DFT results

NiAs-type MoN (space group P63/mmc)
functional: GGA-PBE
unit-cell edge length a: 2.862 Å
unit-cell parameter c: 5.685 Å
theoretical density: 9.057 g/cm3
mean NN distance: 2.179 Å
experimental value: MoN (hexagonal): density = 9.2 g/cm³ (298 K)

HfTaNb2N4 (space group P-6m2), P-6m2 order with 40% unlike pairs
functional: GGA-PBE
unit-cell edge length a: 3.013 Å
unit-cell parameter c: 11.16 Å
theoretical density: 11.38 g/cm3
mean NN distance: 2.214 Å

orthorhombic NbTiSiGe (space group #47), under 2.5 GPa
functional: GGA-PBE
unit-cell edge length a: 3.621 Å
cell parameter along the b axis: 3.789 Å
unit-cell parameter c: 4.579 Å
theoretical density: 6.383 g/cm3
mean NN distance: 2.620 Å
shortest Ti–neighbor distance in the first coordination shell: 2.620 Å

hexagonal TaVC2 (space group #187), +2% [0001] uniaxial strain
functional: GGA-PBE
unit-cell edge length a: 3.020 Å
unit-cell parameter c: 5.167 Å
theoretical density: 10.41 g/cm3
mean NN distance: 2.144 Å
shortest Ta–neighbor distance in the first coordination shell: 2.225 Å
maximum first-shell Ta–neighbour separation r_max: 2.225 Å

triclinic Mg2Zn2Si4P3N5 (space group #1), -1% [100] uniaxial strain
functional: GGA-PBE
unit-cell edge length a: 5.306 Å
cell parameter along the b axis: 6.012 Å
unit-cell parameter c: 6.923 Å
theoretical density: 3.420 g/cm3
mean NN distance: 1.942 Å
shortest P–neighbor distance in the first coordination shell: 2.219 Å

rhombohedral W4CoCu (space group #166)
functional: GGA-PBEsol
unit-cell edge length a: 4.204 Å
unit-cell parameter c: 18.44 Å
theoretical density: 15.14 g/cm3
mean NN distance: 2.426 Å

Sr4RhSbO8 (space group C2/m), +2.25% uniaxial strain along [010]
functional: GGA-PBEsol
unit-cell edge length a: 13.04 Å
cell parameter along the b axis: 4.092 Å
unit-cell parameter c: 7.869 Å
theoretical density: 5.838 g/cm3
mean NN distance: 2.123 Å
shortest Sb–neighbor distance in the first coordination shell: 1.970 Å

tetragonal Sr3Hf2ZrO9 (space group #123), +1.5% biaxial strain parallel to (001)
functional: r²SCAN
unit-cell edge length a: 4.182 Å
unit-cell parameter c: 12.29 Å
theoretical density: 6.608 g/cm3
mean NN distance: 2.237 Å
shortest Hf–neighbor distance in the first coordination shell: 2.036 Å
maximum first-shell Hf–neighbour separation r_max: 2.091 Å